Calculated properties

1. BiGaSnO5 (C2/c): r2SCAN meta-GGA (remark: has imaginary modes; without LO-TO splitting) highest phonon wavenumber at q = 0 (without LO–TO splitting) 774 cm⁻¹
2. Sr<sub>3</sub>GdRhO<sub>6</sub> (No. 167), 300 K: r2SCAN meta-GGA phonon thermal conductivity in the a direction inside one 100 nm grain 2.9 W m⁻¹ K⁻¹, intragranular κ<sub>lat</sub> along the b axis (grain size 100 nm) 2.9 W m⁻¹ K⁻¹, κ<sub>L</sub> along c in a single 100 nm grain 4.9 W m⁻¹ K⁻¹
3. Rb3NbS4 (Pnma): r2SCAN and r2SCAN+rVV10 frequency of the highest polar LO mode 467 cm⁻¹
4. double perovskite NaNd<sub>2</sub>IrO<sub>6</sub>: r2SCAN meta-GGA (remark: 4f levels left out) formation energy relative to the convex hull 0.0 meV atom⁻¹, calculated density 7.69 g/cm³, total magnetic moment μ<sub>tot</sub> excluding 4f electrons 0.00 μB per formula unit
5. Sr5Mo2N7 (P-1), electrons: HSE06 + SOC S at carrier concentration 1e+18 cm⁻³ and T = 900 K -736 μV/K, S at carrier concentration 1e+19 cm⁻³ and T = 900 K -538 μV/K, S at carrier concentration 1e+20 cm⁻³ and T = 900 K -340 μV/K, S at carrier concentration 1e+21 cm⁻³ and T = 900 K -146 μV/K
6. GeSiO<sub>4</sub> (No. 152): r2SCAN meta-GGA mass-specific heat capacity at 300 K 0.588 J/g·K
7. Ba5Er8Zn4O21 (I4/m): r2SCAN meta-GGA root-mean-square displacement of Ba along one axis at 0 K 0.036 Å, root-mean-square displacement of Er along one axis at 0 K 0.029 Å, root-mean-square displacement of Zn along one axis at 0 K 0.039 Å, root-mean-square displacement of O along one axis at 0 K 0.057 Å
8. MgAl<sub>2</sub>Te<sub>4</sub> (No. 82): r2SCAN+rVV10 ΔH<sub>f</sub> -0.69 eV atom⁻¹
9. MgTiNi<sub>2</sub>Bi<sub>2</sub> (No. 122): r2SCAN meta-GGA elastic stiffness C11 177 GPa, elastic stiffness C12 62.4 GPa, elastic stiffness C13 59.8 GPa, elastic stiffness C33 180 GPa, elastic stiffness C44 55.6 GPa, elastic stiffness C66 52.5 GPa
10. mitrofanovite Pt<sub>3</sub>Te<sub>4</sub> (No. 166), 300 K: r2SCAN+rVV10 (remark: metallic, and in good metals electrons carry most of the heat; the lattice part leaves out scattering by electrons, so may be too high) electronic thermal conductivity at 300 K from the Wiedemann–Franz law (r2SCAN) 39 W m⁻¹ K⁻¹, lattice thermal conductivity κ<sub>L</sub> 10 W m⁻¹ K⁻¹, isotope-pure lattice thermal conductivity (LTC) 10 W m⁻¹ K⁻¹, κ<sub>lat</sub> (grain size 100 nm) 6.1 W m⁻¹ K⁻¹, thermal diffusivity α (lattice only) 6.0 mm²/s, isochoric volumetric heat capacity 1.69 MJ/(m³ K), heat-capacity-weighted anharmonic linewidth-to-frequency ratio in percent 0.48
11. Ag<sub>2</sub>CdSnTe<sub>2</sub>Se<sub>2</sub> (No. 42): r2SCAN + SOC (remark: The undoped crystal's own electrons and holes change the coefficient by 10 μV/K or more up to 10¹⁹ per cm³ at 300 K, up to 10²⁰ at 600 K and up to 10²⁰ at 900 K, and the second set's often at heavier doping and lower temperature too. Those values, of which some even have their sign reversed, hang on the gap, and on giving electrons and holes the same relaxation time. r2SCAN usually makes a gap too narrow. HSE06 gives these bands a gap of 0.35 eV) conductivity-to-relaxation-time ratio (undoped, c direction, 300 K) 0.33 ×10¹⁸ per Ω m s, conductivity-to-relaxation-time ratio (undoped, c direction, 600 K) 1.2 ×10¹⁸ per Ω m s, conductivity-to-relaxation-time ratio (undoped, c direction, 900 K) 2.6 ×10¹⁸ per Ω m s
12. SrCa<sub>2</sub>As<sub>2</sub> (No. 164): r2SCAN and r2SCAN+rVV10 static dielectric constant 12.8
13. Rb3BP2 (C2/c), at 300 K: r2SCAN+rVV10 median phonon MFP for thermal transport 17 nm, median group velocity of heat-carrying phonons 1.9 km s⁻¹, median τ of heat-carrying phonons 8.9 ps
14. K<sub>2</sub>Sn(NH<sub>2</sub>)<sub>6</sub> (No. 148): r2SCAN meta-GGA upper limit of the phonon spectrum 3507 cm⁻¹, phonon band center 1075 cm⁻¹, Debye temperature from the first moment of the phonon density of states 2062 K, largest phonon band gap 1845 cm⁻¹, zero-point energy (ZPE) 199.9 meV atom⁻¹, mass-specific isochoric heat capacity at 298 K 0.953 J/g·K
15. olivine-type CaYGaO4 (Pnma), at 300 K: r2SCAN meta-GGA median phonon MFP for thermal transport 73 nm, median group velocity of heat-carrying phonons 3.4 km s⁻¹, median τ of heat-carrying phonons 18 ps
16. SrMg2Al2N4 (Cm): r2SCAN meta-GGA rms vibrational amplitude of Sr in the a direction at 298 K 0.077 Å, u<sub>rms</sub>(Sr) along b at 298 K 0.078 Å, root-mean-square displacement of strontium along the c axis at 298 K 0.077 Å, rms vibrational amplitude of Mg in the a direction at 298 K 0.070 Å, u<sub>rms</sub>(Mg) along b at 298 K 0.065 Å, root-mean-square displacement of magnesium along the c axis at 298 K 0.072 Å